{"compound": "Cr₅O₂(PO₄)₂", "space_group": "P-1", "method": "r2SCAN+U", "energy above hull [meV/atom]": 103, "density [g/cm³]": 3.85}